{"formula": "Mg3Zn3S2Se2Te2", "sg": "P1, triclinic", "xc": "GGA-PBEsol", "shear modulus (Hill average) [GPa]": 19.71, "Young's modulus (Hill average) [GPa]": 52.62, "highest zone-centre vibration of the computed cell [cm⁻¹]": 348.6, "energy of mixing from Zn3SSeTe and Mg3SSeTe in the Cm structure [meV/atom]": 31.16, "Poisson's ratio (Hill average)": 0.335, "longitudinal speed of sound in a polycrystal [km/s]": 4.374}
{"formula": "TiRhAl4", "sg": "Cmmm", "xc": "SevenNet-l3i5 (machine-learned potential)", "shear modulus (Hill average) [GPa]": 42.46, "Young's modulus (Hill average) [GPa]": 110.9, "Poisson's ratio (Hill average)": 0.306, "longitudinal speed of sound in a polycrystal [km/s]": 6.221, "transverse speed of sound in a polycrystal [km/s]": 3.289, "elastic Debye temperature [K]": 415.8}
{"formula": "TaNbPt3", "sg": "Cmcm, orthorhombic", "xc": "PET-OMAD-S (machine-learned potential)", "shear modulus (Hill average) [GPa]": 102.2, "Young's modulus (Hill average) [GPa]": 266.1, "Poisson's ratio (Hill average)": 0.301, "longitudinal speed of sound in a polycrystal [km/s]": 4.453, "transverse speed of sound in a polycrystal [km/s]": 2.375, "elastic Debye temperature [K]": 315.2}
{"formula": "AuPd2Zn", "sg": "I4/mmm, tetragonal", "xc": "PET-OMAD-S (machine-learned potential)", "shear modulus (Hill average) [GPa]": 43.17, "Young's modulus (Hill average) [GPa]": 119.3, "elastic constant C11 [GPa]": 203.2, "elastic constant C12 [GPa]": 134.3, "elastic constant C13 [GPa]": 160.5, "elastic constant C33 [GPa]": 201.5}
{"formula": "Al5P3Se3", "sg": "Pmm2", "xc": "PET-MAD-S 1.6 (machine-learned potential)", "shear modulus (Hill average) [GPa]": 34.27, "Young's modulus (Hill average) [GPa]": 85.68, "Poisson's ratio (Hill average)": 0.250, "longitudinal speed of sound in a polycrystal [km/s]": 5.744, "transverse speed of sound in a polycrystal [km/s]": 3.316, "elastic Debye temperature [K]": 388.2}
{"formula": "NaPtPS4", "sg": "I4/mcm, tetragonal", "xc": "MACE-MPA-0 (machine-learned potential)", "shear modulus (Hill average) [GPa]": 11.53, "Young's modulus (Hill average) [GPa]": 29.92, "elastic constant C11 [GPa]": 26.65, "elastic constant C12 [GPa]": 19.09, "elastic constant C13 [GPa]": 8.25, "elastic constant C33 [GPa]": 126.9}
{"formula": "Cu2Hg2Sc2TeS5", "sg": "P1, triclinic", "xc": "PET-OMAD-S (machine-learned potential)", "shear modulus (Hill average) [GPa]": 11.63, "Young's modulus (Hill average) [GPa]": 32.81, "Poisson's ratio (Hill average)": 0.410, "longitudinal speed of sound in a polycrystal [km/s]": 3.752, "transverse speed of sound in a polycrystal [km/s]": 1.462, "elastic Debye temperature [K]": 173.4}
{"formula": "K2Mg2PSb", "sg": "P4mm, tetragonal", "xc": "GGA-PBEsol", "shear modulus (Hill average) [GPa]": 18.39, "Young's modulus (Hill average) [GPa]": 45.26, "elastic constant C11 [GPa]": 66.12, "elastic constant C12 [GPa]": 8.33, "elastic constant C13 [GPa]": 15.82}
{"formula": "chalcopyrite MgSnP2", "xc": "r²SCAN", "shear modulus (Hill average) [GPa]": 29.84, "Young's modulus (Hill average) [GPa]": 77.39, "elastic constant C11 [GPa]": 89.58, "elastic constant C12 [GPa]": 49.18, "elastic constant C13 [GPa]": 51.69}
{"formula": "Mg2BeHgZn2TeS5", "sg": "P1, triclinic", "xc": "GGA-PBEsol", "shear modulus (Hill average) [GPa]": 25.35, "Young's modulus (Hill average) [GPa]": 67.14, "highest zone-centre vibration of the computed cell [cm⁻¹]": 511.7, "energy of mixing from Mg2BeHgZn2Te6 and Mg2BeHgZn2S6 in the C2 structure [meV/atom]": 10.07, "Poisson's ratio (Hill average)": 0.324, "longitudinal speed of sound in a polycrystal [km/s]": 4.734}
{"formula": "Ti2VPt", "sg": "P4/mmm, tetragonal", "xc": "MACE-MPA-0 (machine-learned potential)", "shear modulus (Hill average) [GPa]": 55.53, "Young's modulus (Hill average) [GPa]": 148.0, "elastic constant C11 [GPa]": 198.8, "elastic constant C12 [GPa]": 119.4, "elastic constant C13 [GPa]": 111.3, "elastic constant C33 [GPa]": 244.7}
{"formula": "SbAsSSe2", "sg": "C2/m, monoclinic", "xc": "rev-vdW-DF2", "shear modulus (Hill average) [GPa]": 23.42, "Young's modulus (Hill average) [GPa]": 58.20, "highest zone-centre vibration of the computed cell [cm⁻¹]": 237.0, "Poisson's ratio (Hill average)": 0.243}
{"formula": "NaLi3Cu4S4", "sg": "C2/m", "xc": "PET-OMat-S+D3(BJ) (machine-learned potential)", "remark": "doubtful: it relaxed to a cell whose proportions differ from the given one's by over 8%", "shear modulus (Hill average) [GPa]": 30.48, "Young's modulus (Hill average) [GPa]": 79.02, "highest zone-centre vibration of the computed cell [cm⁻¹]": 397.6, "energy of mixing from NaCuS and LiCuS in the P63/mmc structure [meV/atom]": -6.413, "Poisson's ratio (Hill average)": 0.296, "longitudinal speed of sound in a polycrystal [km/s]": 4.986}
{"formula": "W2MoSnC4", "sg": "P3m1, trigonal", "xc": "PET-OMat-S (machine-learned potential)", "shear modulus (Hill average) [GPa]": 28.31, "Young's modulus (Hill average) [GPa]": 80.87, "elastic constant C11 [GPa]": 288.4, "elastic constant C12 [GPa]": 224.5, "elastic constant C13 [GPa]": 116.0, "elastic constant C33 [GPa]": 241.4}
{"formula": "MgTlO6Cl", "sg": "P312, trigonal", "xc": "HSE", "shear modulus (Hill average) [GPa]": 40.56, "Young's modulus (Hill average) [GPa]": 110.9, "elastic constant C11 [GPa]": 263.3, "elastic constant C12 [GPa]": 123.5, "elastic constant C13 [GPa]": 70.20, "elastic constant C33 [GPa]": 213.4}
{"formula": "Ca4N2ClI", "sg": "R-3m", "xc": "SevenNet-l3i5 (machine-learned potential)", "shear modulus (Hill average) [GPa]": 28.72, "Young's modulus (Hill average) [GPa]": 73.50, "elastic constant C11 [GPa]": 101.0, "elastic constant C12 [GPa]": 40.51, "elastic constant C13 [GPa]": 28.25, "elastic constant C33 [GPa]": 104.1}
{"formula": "BaAgSn", "sg": "Imm2", "xc": "PET-OMat-S (machine-learned potential)", "shear modulus (Hill average) [GPa]": 20.32, "Young's modulus (Hill average) [GPa]": 51.23, "Poisson's ratio (Hill average)": 0.261, "longitudinal speed of sound in a polycrystal [km/s]": 3.110, "transverse speed of sound in a polycrystal [km/s]": 1.770, "elastic Debye temperature [K]": 186.3}
{"formula": "MgIrCu2", "sg": "P4/mmm, tetragonal", "xc": "PET-OMat-S (machine-learned potential)", "shear modulus (Hill average) [GPa]": 58.53, "Young's modulus (Hill average) [GPa]": 154.2, "elastic constant C11 [GPa]": 177.7, "elastic constant C12 [GPa]": 118.5, "elastic constant C13 [GPa]": 123.1, "elastic constant C33 [GPa]": 179.7}
{"formula": "InAl7N5P3", "sg": "Pm", "xc": "GGA-PBEsol", "shear modulus (Hill average) [GPa]": 61.04, "Young's modulus (Hill average) [GPa]": 157.6, "Poisson's ratio (Hill average)": 0.291, "Vickers hardness (empirical estimate) [GPa]": 9.217, "longitudinal speed of sound in a polycrystal [km/s]": 7.802, "transverse speed of sound in a polycrystal [km/s]": 4.239}
{"formula": "Sr3CaRh6Mg2", "sg": "R3m", "xc": "GGA-PBEsol", "shear modulus (Hill average) [GPa]": 29.74, "Young's modulus (Hill average) [GPa]": 80.47, "highest zone-centre vibration of the computed cell [cm⁻¹]": 322.4, "energy of mixing from Ca2Rh3Mg and Sr2Rh3Mg in the R-3m structure [meV/atom]": 4.319, "Poisson's ratio (Hill average)": 0.353, "longitudinal speed of sound in a polycrystal [km/s]": 4.327}
{"formula": "NaRa2O6I", "sg": "Fm-3m, cubic", "xc": "GGA-PBEsol", "shear modulus (Hill average) [GPa]": 46.41, "Young's modulus (Hill average) [GPa]": 117.0, "elastic constant C11 [GPa]": 139.1, "elastic constant C12 [GPa]": 52.47, "elastic constant C44 [GPa]": 48.60}
{"formula": "Cd2SnPbPAs3", "sg": "P1, triclinic", "xc": "r²SCAN", "shear modulus (Hill average) [GPa]": 24.33, "Young's modulus (Hill average) [GPa]": 63.42, "Poisson's ratio (Hill average)": 0.303, "longitudinal speed of sound in a polycrystal [km/s]": 3.823, "transverse speed of sound in a polycrystal [km/s]": 2.033, "elastic Debye temperature [K]": 221.6}
{"formula": "ZrIr2Ga", "sg": "I4/mmm", "xc": "PET-OMat-S (machine-learned potential)", "shear modulus (Hill average) [GPa]": 74.24, "Young's modulus (Hill average) [GPa]": 198.7, "elastic constant C11 [GPa]": 256.5, "elastic constant C12 [GPa]": 186.2, "elastic constant C13 [GPa]": 164.9, "elastic constant C33 [GPa]": 300.2}
{"formula": "Y2CoRh2Ge", "sg": "C2/m, monoclinic", "xc": "PET-OMat-S (machine-learned potential)", "shear modulus (Hill average) [GPa]": 46.12, "Young's modulus (Hill average) [GPa]": 123.7, "highest zone-centre vibration of the computed cell [cm⁻¹]": 274.1, "energy of mixing from Y2Rh3Ge and Y2Co3Ge in the R-3m structure [meV/atom]": -3.989, "Poisson's ratio (Hill average)": 0.341, "longitudinal speed of sound in a polycrystal [km/s]": 4.810}
{"formula": "Ti2V3C4", "sg": "C2/m", "xc": "PET-OMAD-S (machine-learned potential)", "shear modulus (Hill average) [GPa]": 138.6, "Young's modulus (Hill average) [GPa]": 345.2, "Poisson's ratio (Hill average)": 0.245, "longitudinal speed of sound in a polycrystal [km/s]": 8.690, "transverse speed of sound in a polycrystal [km/s]": 5.047, "elastic Debye temperature [K]": 772.4}
{"formula": "CaLaRu4P4", "sg": "Cmmm", "xc": "PET-OMat-S (machine-learned potential)", "shear modulus (Hill average) [GPa]": 60.80, "Young's modulus (Hill average) [GPa]": 147.4, "highest zone-centre vibration of the computed cell [cm⁻¹]": 389.3, "energy of mixing from CaRu2P2 and LaRu2P2 in the I4/mmm structure [meV/atom]": 2.475, "Poisson's ratio (Hill average)": 0.212, "longitudinal speed of sound in a polycrystal [km/s]": 4.926}
{"formula": "In2Ga5N7", "sg": "R3m, rhombohedral", "xc": "GGA-PBEsol", "shear modulus (Hill average) [GPa]": 80.57, "Young's modulus (Hill average) [GPa]": 208.2, "elastic constant C11 [GPa]": 293.9, "elastic constant C12 [GPa]": 105.3, "elastic constant C13 [GPa]": 87.88}
{"formula": "Mg4SSeTe2", "sg": "Amm2, orthorhombic", "xc": "GGA-PBEsol", "shear modulus (Hill average) [GPa]": 13.57, "Young's modulus (Hill average) [GPa]": 36.83, "Poisson's ratio (Hill average)": 0.357, "longitudinal speed of sound in a polycrystal [km/s]": 4.255, "transverse speed of sound in a polycrystal [km/s]": 2.006}
{"formula": "LaScAuSi2", "sg": "I-4m2", "xc": "PET-MAD-S 1.6 (machine-learned potential)", "shear modulus (Hill average) [GPa]": 45.05, "Young's modulus (Hill average) [GPa]": 114.5, "elastic constant C11 [GPa]": 147.5, "elastic constant C12 [GPa]": 59.17, "elastic constant C13 [GPa]": 52.15, "elastic constant C33 [GPa]": 129.3}
{"formula": "MgZnPtO4", "sg": "Imma, orthorhombic", "xc": "SevenNet-l3i5 (machine-learned potential)", "shear modulus (Hill average) [GPa]": 53.32, "Young's modulus (Hill average) [GPa]": 142.1, "Poisson's ratio (Hill average)": 0.332, "longitudinal speed of sound in a polycrystal [km/s]": 5.425, "transverse speed of sound in a polycrystal [km/s]": 2.718, "elastic Debye temperature [K]": 402.6}
{"formula": "LaPtGa3", "sg": "I4mm, tetragonal", "xc": "PET-OMAD-S (machine-learned potential)", "shear modulus (Hill average) [GPa]": 30.04, "Young's modulus (Hill average) [GPa]": 81.16, "elastic constant C11 [GPa]": 120.3, "elastic constant C12 [GPa]": 67.73, "elastic constant C13 [GPa]": 74.92, "elastic constant C33 [GPa]": 148.1}
{"formula": "Zn9Al2Ga", "sg": "P-1, triclinic", "xc": "PET-OMat-S (machine-learned potential)", "shear modulus (Hill average) [GPa]": 17.42, "Young's modulus (Hill average) [GPa]": 47.75, "highest zone-centre vibration of the computed cell [cm⁻¹]": 275.0, "energy of mixing from Zn3Al and Zn3Ga in the C2/m structure [meV/atom]": 0.446, "Poisson's ratio (Hill average)": 0.370, "longitudinal speed of sound in a polycrystal [km/s]": 3.688}